First-principles data

The etch step OH(g) → OH (on the site's own Si and its neighbour Si), with the surface's Si-Si parted (the first reaction of OH• near the Si-Si back bond of (*Si)(*SiH)2Si(OH)) on Si(110):H with one H per top Si (1.25 nm² surface cell) was studied in transition-state theory on RPBE//r2SCAN+rVV10 (remark: r2SCAN+rVV10 missed its lab check on barriers; a barrierless path may exist; a lower path may exist; another bond may react more easily; semilocal DFT tends to lower or remove radicals' barriers), where its log k (k in s⁻¹) for barrier crossing from the initial state at 25 °C equals 9.2, its log k (k in s⁻¹) for barrier crossing from the initial state at 250 °C equals 10.7 and its log k (k in s⁻¹) for barrier crossing from the initial state at 600 °C equals 11.4.

A pair made of a Sn-for-Ge substitution and a Si vacancy defect in zinc-blende SiGe (an ordered alloy, charge -1, spin 1/2, about Cs symmetry, nucleus: Si with 4 Ge at 2.40 to 2.46 Å, 4.54 Å from the atom with the most spin) was studied in r2SCAN on HSE06 geometries (remark: sensitive to the k-mesh; the isotropic part lacks core polarization), where its ²⁹Si isotropic hyperfine coupling constant equals 5.44 MHz and its anisotropic ²⁹Si hyperfine constant b (A∥ = a + 2b) equals 1.00 MHz.

Fe at the coincidence interface of Cu(111) with bcc Ta(110) (substituting on the most open Cu site, one solute atom per 0.78 nm², matched at 14:10 surface cells, rotated by 10.2°, Ta strained by 3.1% and -2.7%) was studied in r²SCAN (remark: not checked against measurements; an idealized interface, with no sites tried inside the Ta), where its solute binding energy relative to a substitutional site in bulk Cu, negative if bound equals -0.31 eV.

polar orthorhombic (Pca21) Hf0.5Zr0.5O2 with Ga on 3.12% of the cation sites and P on 3.12% of the cation sites (stress-free, one quasi-random Hf15Zr15GaPO64 cell, lowest unconstrained path found for polarization reversal in 32 formula units) was studied in HSE06 on r2SCAN+rVV10 geometries (remark: not checked against measurements), where its energy barrier for polarization reversal equals 24.9 meV per formula unit.

A pair made of an As-for-Si substitution and a Mg-for-Si substitution in 4H-silicon carbide (P6$_3$mc) (charge-state-specific ground-state geometry) was studied in r²SCAN (remark: not checked against measurements), where its lowest principal value of the force dipole tensor at defect charge q = 0 (positive when it dilates the crystal) equals 9.8 eV, its second-largest principal component of the elastic dipole tensor for charge state 0 (positive if the defect expands the lattice) equals 14.1 eV and its largest eigenvalue of the defect force-dipole tensor at charge 0 (positive when the defect expands the lattice) equals 15.9 eV.

A Si atom (in F3Si; bonded to 3 F, and to O of the surface) of reacted SiF4 (split into F3Si (on O) and F (on In)) on pristine bixbyite-type In$_2$O$_3$(111) (areal coverage of 0.56 per square nanometer) was studied in r2SCAN ΔSCF on r2SCAN+rVV10 geometries (remark: not checked against measurements; other products may be lower), where its Si 2p3/2 binding energy shift relative to Si bonded to 4 F in gas-phase SiF$_4$ equals -2.89 eV, its initial-state part of BE(Si 2p3/2) − BE(2p3/2 of Si bonded to 4 F in SiF$_4$ gas) equals -1.14 eV and its screening contribution to the Si 2p3/2 binding energy shift with respect to Si bound to 4 F atoms in gaseous SiF$_4$ equals -1.75 eV.

Within PBEsol on r2SCAN geometries, the recoil ejection of Si from the surface of amorphous SiO$_2$ with free OH at a surface density of 1.4 groups/nm² (Si recoil perpendicular to and away from the surface, site 1.27 Å below the outermost atom, 4 Si–O surface bonds, cell area 1.45 nm², 0 K) (remark: not checked against measurements; a learned potential made the glass) is found to have a frozen-geometry removal energy E$_{rem}$ of neutral Si of 19.78 eV.

an intermediate in the gas-phase ligand-exchange reaction HfHI$_3$ + BH$_3$ → HfH$_2$I$_2$ + BH$_2$I (singlet, with both the reactant and the product bonds) was studied in ωB97M-V//ωB97X-D3(BJ) (remark: not checked against measurements), where its enthalpy minus the summed enthalpies of the isolated reactants, all at 298 K equals -96.5 kJ mol⁻¹.

A Ru-for-Ge substitution in Ge$_4$SeS$_3$ (P-1) (ordered alloy, Wyckoff position 2i, coordinated by 3 S at a mean distance of 2.44 Å, growth conditions minimizing its formation energy, μ_Ru = -1.02 eV and μ_Ge = 0 eV referenced to the elemental phases) was studied in r2SCAN+rVV10 with HSE06 band edges (remark: not checked against measurements), where its E$_f$(q = +1, E$_F$ = E$_{VBM}$) equals 2.44 eV, its E$_f$(q = 0, E$_F$ = E$_{VBM}$) equals 1.58 eV, its E$_f$(q = -1, E$_F$ = E$_{VBM}$) equals 2.60 eV, its E$_f$(q = -2, E$_F$ = E$_{VBM}$) equals 3.80 eV and its ΔH$_f$ (E$_F$ = E$_{VBM}$ + E$_g$/2) equals 1.58 eV.

Within HSE06 on r2SCAN geometries, a Ga atom (bonded to 4 O; 3.58 Å from the defect) at an O vacancy holding one H (charge -1; as H on metal; the missing O was bonded to 4 Zn; nearest metals Zn at 1.6 Å, Zn at 1.8 Å, Zn at 1.8 Å, Zn at 2.3 Å and Zn at 3.1 Å) in a-In–Ga–Zn–O with cation ratio In:Ga:Zn = 1:3:6 (remark: such values missed their lab check; a learned potential made the glass; metals trap two of the electrons, and in HSE06 such forms are almost never as stable as charge +1) is found to have a ⁷¹Ga quadrupolar coupling constant C_Q of 16.8 MHz.

the reaction Mo(PhEt)2* → Mo(cyclo[C(CHCH3)CHCHCHCHCH])(PhEt)* + H* on Mo(110) precovered with 9.1 CO per nm² (1.75 nm² cell, PhEt: ethylbenzene) was studied in rev-vdW-DF2, where its r(C···H) of the scissile bond in the transition structure equals 1.58 Å, its modulus of the imaginary harmonic frequency of the transition structure on a rigid slab equals 912 cm-1, its net Bader charge of the adsorbate at the transition state equals -0.12 e and its ZPE correction to the forward barrier equals -0.26 eV.

Within PBE0-D3(BJ)/SMD//B3LYP-D4, the aqueous cleavage of the Si-N bond of Si(NH2)F2-N(SiH3)2 (a cluster model of silicon nitride) by water (helped by NH3) (3 further explicit waters, etchant at 1 mol/L, associative path) (remark: this method missed its lab check; in ωB97M-V/SMD it lies below a neighboring minimum, so is no barrier from that side) is found to have a G(TS2, 2 H transfers) − G(separated reactants) at 25 °C of 18.9 kJ mol⁻¹ and a Gibbs free energy of TS5 (H transfer) relative to the separated reactants at 25 °C of -19.1 kJ mol⁻¹.